Computed values

Q: What does DFT (r2SCAN) give for Al10O19Si2 (Pm, monoclinic)?
A: The ΔE_hull is 75 meV/atom, the cohesive energy of the solid is 6.38 eV atom⁻¹ and the D_calc is 3.02 g cm⁻³.
Measurements on Al5SiO9.5 (alloy, mullite, Pbam) find a density of 3.1 g/cm³ (single crystal, 298 K).

Q: What does r²SCAN and r²SCAN+rVV10 give for F3InSn (Cm, monoclinic)?
A: The maximum Pockels coefficient r_max is 24.0 pm/V, the largest EO figure of merit n³r is 222 pm/V and the largest electro-optic n³r normalised to the permittivity along the field is 9.12 pm/V.

Q: What does HSE06 + spin-orbit coupling give for electrons in the conduction band of chalcopyrite GaInSb2?
A: The thermopower S with 1e+18 carriers/cm³ at 600 K is -175 uV/K and the thermopower S with 1e+19 carriers/cm³ at 600 K is -123 uV/K.

Q: What does DFT (r2SCAN) give for InPS4 (I-4, tetragonal) (remark: signs depend on the cell's orientation)?
A: The e14 is -0.03 C/m², the e15 is -0.03 C/m², the e31 is -0.22 C/m² and the e36 is -0.22 C/m².